Q: What does r2SCAN with HSE06 band edges + a hydrogenic model with r2SCAN's band mass give for interstitial Na in wurtzite GaN in P63mc (remark: a lower state may be missing; the host's gap may be too narrow)?
A: The (1+/0) CTL above the VBM is 3.19 eV and the (1+/0) CTL below the CBM is 0.03 eV.

Q: What does HSE06 hybrid DFT give for interstitial fluorine in A-type La2O3 (remark: a lower state may be missing; r2SCAN misplaces the host's 4f levels; the host's gap may be too narrow; the guest may have taken a host atom's site; this method missed its lab check)?
A: The (2+/1+) CTL above the VBM is 0.47 eV, the (2+/1+) CTL below the CBM is 4.80 eV, the (1+/1-) CTL above the VBM is 1.67 eV and the (1+/1-) CTL below the CBM is 3.61 eV.

Q: What does HSE06 hybrid DFT give for B on Al's site next to Si on Al's site in wurtzite AlN in P63mc (in its lowest form at each charge) (remark: not checked against measurements)?
A: The (1+/0) CTL above the VBM is 4.97 eV, the pressure coefficient of the energy separation from the VBM up to the (+1/0) level is 18 meV/GPa and the ∂(E_CBM − ε(+1/0))/∂P is 25 meV/GPa.

Task: estimate the G0W0@r2SCAN + r2SCAN relaxation energies result for As on O's site in YAG (Y3Al5O12) in Ia-3d (remark: an unsure finite-size correction; the host's gap may be too narrow; not converged with the cell's size; not checked against measurements).
Answer: (3+/1+) CTL above the VBM 3.47 eV

Task: estimate the HSE06 hybrid DFT result for interstitial hydrogen in β-Si3N4 (total magnetization (μB): 0 for q = +1, 1 for q = 0, metastable minimum for q = 0) (remark: one charge is never the lowest (negative U)).
Answer: (1+/0) CTL above the VBM 5.27 eV and (1+/0) CTL below the CBM 0.50 eV

Task: estimate the dielectric-dependent range-separated hybrid r2SCAN result for Hf_Mo defect in a free-standing 2H-MoTe2 monolayer (remark: such values missed their lab check).
Answer: (1-/2-) CTL above the VBM 1.48 eV, (1-/2-) CTL below the CBM 0.43 eV and vacuum-aligned ε(-1/-2) -3.92 eV

Task: estimate the HSE06 hybrid DFT result for zinc at the silicon position in sinoite (Si2N2O) (total magnetization (μB): 2 for q = 0, 1 for q = -1, metastable minimum for q = -1).
Answer: (0/1-) CTL above the VBM 1.25 eV and (0/1-) CTL below the CBM 5.35 eV

Q: What does r2SCAN meta-GGA give for interstitial H next to interstitial N in monoclinic HfO2 in P21/c (net spin 1 μB at charge -1 and 0 μB at charge -2, in a metastable form at charge -2) (remark: one charge is never the lowest (negative U); the same atoms are lower as another defect; this method missed its lab check)?
A: The (1-/2-) CTL above the VBM is 2.16 eV and the (1-/2-) CTL below the CBM is 2.43 eV.

Q: What does G0W0@r2SCAN + r2SCAN+rVV10 relaxation energies give for interstitial aluminum in molybdenite (MoS2) in P63/mmc (remark: a charge may not be stable; a lower state may be missing; not converged with the cell's size; not checked against measurements)?
A: The (3+/2+) CTL above the VBM is -0.08 eV.

Q: What does HSE06 hybrid DFT give for the N_O defect in a-In-Ga-Zn-O with a cation ratio of In:Ga:Zn = 1:2:1 (O site originally coordinated by two Ga at 1.82 and 1.90 Å and one In at 2.20 Å) (remark: a learned potential made the glass; not checked against measurements, and a related check on crystals missed; one site in one model)?
A: The (1+/1-) CTL above the VBM is 1.73 eV.

Q: What does G0W0@r2SCAN + r2SCAN relaxation energies give for Li on C's site in 4H-SiC in P63mc (on the 2a site with 4 Si neighbours at a mean 1.89 Å) (remark: a charge may not be stable; the host's gap may be too narrow; not converged with the cell's size; not checked against measurements)?
A: The (1+/0) CTL above the VBM is 2.17 eV and the (0/1-) CTL above the VBM is 2.28 eV.

Q: What does PBEsol on r2SCAN geometries give for an extra La atom in hydrogenated amorphous silicon nitride (SiN:H) with 20% H (mean over cells' lowest sites) (remark: not checked against measurements; the glass is a bond-switching model; charge or spin leaves the guest in some cells; the guest binds to a flaw of the glass in some cells; this method may prefer other sites)?
A: The (1+/0) CTL above the VBM is 2.90 eV.

Task: estimate the dielectric-dependent range-separated hybrid r2SCAN result for in-plane P_S + V_S pair in a suspended 2H-WS2 monolayer (remark: such values missed their lab check).
Answer: (0/1-) CTL above the VBM 1.06 eV, (0/1-) CTL below the CBM 1.87 eV and vacuum-aligned ε(0/-1) -5.37 eV

Task: estimate the dielectric-dependent range-separated hybrid r2SCAN result for Se at the W site of a free-standing 2H-phase Janus WSSe monolayer (remark: an unsure charge correction; such values missed their lab check).
Answer: (1-/2-) CTL above the VBM 2.85 eV, (1-/2-) CTL below the CBM -0.08 eV and vacuum-aligned ε(-1/-2) -3.27 eV

Task: estimate the HSE06 hybrid DFT result for the N dopant at the O site of amorphous In-Zn-O with cation ratio In:Zn = 2:1 (on the site of a host O formerly bound to In (2.13 Å), In (2.17 Å), In (2.18 Å) and In (2.24 Å)) (remark: a learned potential made the glass; not checked against measurements, and a related check on crystals missed; one site in one model).
Answer: (1+/1-) CTL above the VBM 1.68 eV

Task: estimate the r2SCAN+rVV10 result for Ru on W's site in free-standing monolayer 2H-WSe2 (remark: such values missed their lab check).
Answer: (0/1-) CTL above the VBM 1.62 eV, (0/1-) CTL below the CBM 0.08 eV and vacuum-aligned ε(0/-1) -3.72 eV